When a substitutional lanthanum impurity at the lead site in orthorhombic lead(II) oxide (in the growth that favours it most) is calculated with r2SCAN+rVV10 with HSE06 band edges, the formation energy with Fermi level at valence band top (charge +1) is -0.79 eV, the formation energy with Fermi level at valence band top (charge 0) is 2.16 eV and the formation energy with Fermi level at valence band top (charge -1) is 5.41 eV.
We ran r2SCAN with HSE06 band edges on a substitutional fluorine impurity at the sulfur site in In$_{2}$Cu$_{2}$TeS$_{3}$ in C2 (site 4c at 0.25 0.73 0.73, in the growth that favours it most) (remark: further charges may be stable) and found that its formation energy with Fermi level at valence band top (charge +1) is 0.33 eV and its formation energy with Fermi level at valence band top (charge -1) is 2.22 eV.
We ran r2SCAN with HSE06 band edges on Sn on As's site in Ba3As2P4O16 in C2/c (in the growth that favours it most) (remark: further charges may be stable) and found that its formation energy with Fermi level at valence band top (charge +1) is -0.35 eV, its formation energy with Fermi level at valence band top (charge 0) is 1.99 eV and its formation energy with Fermi level at valence band top (charge -1) is 4.32 eV.
We ran r2SCAN+rVV10 with HSE06 band edges on a copper-site vacancy in CdCuAgGeSe$_{4}$ in I$\bar{4}$ (in the growth that favours it most) and found that its formation energy with Fermi level at valence band top (charge 0) is 0.62 eV and its formation energy with Fermi level at valence band top (charge -1) is 0.67 eV.
We ran r2SCAN with HSE06 band edges on a substitutional antimony impurity at the germanium site in Ag$_{8}$GeS$_{6}$ in Pna2$_{1}$ (in the growth that favours it most) and found that its formation energy with Fermi level at valence band top (charge +1) is -0.47 eV.
We ran r2SCAN+rVV10 with HSE06 band edges on a substitutional sulfur impurity at the phosphorus site in AsP$_{5}$ in Cm (site 2a at 0.26 0 0.14, in the growth that favours it most) and found that its formation energy with Fermi level at valence band top (charge +1) is 0.98 eV, its formation energy with Fermi level at valence band top (charge 0) is 1.03 eV and its formation energy with Fermi level at valence band top (charge -1) is 1.56 eV.
We ran r2SCAN with HSE06 band edges on a tin antisite on the strontium site in SrSnP$_{2}$O$_{8}$ in C2/c (in the growth that favours it most) (remark: further charges may be stable) and found that its formation energy with Fermi level at valence band top (charge +2) is -2.49 eV, its formation energy with Fermi level at valence band top (charge +1) is -1.04 eV and its formation energy with Fermi level at valence band top (charge 0) is 0.47 eV.
We ran r2SCAN+rVV10 with HSE06 band edges on a tellurium-site vacancy in BeCdTe$_{2}$ in I$\bar{4}$2d (in the growth that favours it most) (remark: further charges may be stable) and found that its formation energy with Fermi level at valence band top (charge -4) is 11.85 eV.
We ran r2SCAN with HSE06 band edges on a substitutional germanium impurity at the silicon site in 3C-silicon carbide (in the growth that favours it most) and found that its formation energy with Fermi level at valence band top (charge 0) is 0.85 eV.
When Sn on Ca's site in CaSnO3 in Pnma (in the growth that favours it most) is calculated with r2SCAN with HSE06 band edges, the formation energy with Fermi level at valence band top (charge +2) is -5.06 eV and the formation energy with Fermi level at valence band top (charge 0) is 1.34 eV.
When a substitutional fluorine impurity at the selenium site in In$_{2}$Ag$_{2}$Se$_{3}$S in C2 (site 2a at 0 0.76 0, in the growth that favours it most) is calculated with r2SCAN+rVV10 with HSE06 band edges, the formation energy with Fermi level at valence band top (charge +1) is 0.49 eV, the formation energy with Fermi level at valence band top (charge 0) is 1.65 eV and the formation energy with Fermi level at valence band top (charge -1) is 2.87 eV.
When Mg on Al's site in AgCd2AlS4 in I-42m (in the growth that favours it most) is calculated with r2SCAN with HSE06 band edges (remark: further charges may be stable), the formation energy with Fermi level at valence band top (charge +1) is 1.58 eV, the formation energy with Fermi level at valence band top (charge 0) is 1.24 eV and the formation energy with Fermi level at valence band top (charge -1) is 1.81 eV.
We ran r2SCAN+rVV10 with HSE06 band edges on a selenium-site vacancy in 3R-indium monoselenide (site 3a at 0 0 0.49, in the growth that favours it most) and found that its formation energy with Fermi level at valence band top (charge 0) is 1.26 eV, its formation energy with Fermi level at valence band top (charge -1) is 2.38 eV and its formation energy with Fermi level at valence band top (charge -2) is 3.83 eV.
When N on Ga's site in Ga3AlN4 in Pm (site 1b at 0.0 0.5 0.5, in the growth that favours it most) is calculated with r2SCAN with HSE06 band edges (remark: further charges may be stable), the formation energy with Fermi level at valence band top (charge +2) is 6.13 eV, the formation energy with Fermi level at valence band top (charge +1) is 6.94 eV, the formation energy with Fermi level at valence band top (charge 0) is 8.95 eV, the formation energy with Fermi level at valence band top (charge -1) is 11.41 eV and the formation energy with Fermi level at valence band top (charge -2) is 15.21 eV.
We ran r2SCAN with HSE06 band edges on a substitutional selenium impurity at the antimony site in half-Heusler titanium cobalt antimonide (in the growth that favours it most) (remark: further charges may be stable) and found that its formation energy with Fermi level at valence band top (charge +1) is -0.13 eV and its formation energy with Fermi level at valence band top (charge 0) is 1.25 eV.
We ran r2SCAN with HSE06 band edges on a zinc-site vacancy in Zn$_{4}$O$_{9}$As$_{2}$ in P2$_{1}$/c (site 4e at 0.29 0.74 0.96, in the growth that favours it most) and found that its formation energy with Fermi level at valence band top (charge +3) is 2.41 eV, its formation energy with Fermi level at valence band top (charge +2) is 2.86 eV, its formation energy with Fermi level at valence band top (charge +1) is 4.26 eV, its formation energy with Fermi level at valence band top (charge 0) is 4.17 eV, its formation energy with Fermi level at valence band top (charge -1) is 5.03 eV and its formation energy with Fermi level at valence band top (charge -2) is 6.68 eV.